Compound  Symmetry  Theory  Remark  Calculated energy gap [eV]
LiTi2Ru3  P-3m1  DFT (r2SCAN)  -  0.00
quartz-type BAsO4  P3121  DFT (PBEsol)  -  4.24
Li2NbSbO6  C2  DD-r²SCANH with spin-orbit coupling  -  5.64
TlSmO2  R-3m  DD-RSH-CAM  4f levels left out  2.97